HfZrTi6Pd8In4Sb4 (C2) was studied in r2SCAN+SOC (remark: doubtful: it includes the strain energy of another functional's geometry), where its ΔE_mix vs. C2 ZrTi₃Pd₄In₂Sb₂ and C2 HfTi₃Pd₄In₂Sb₂ equals -0.001 meV/atom.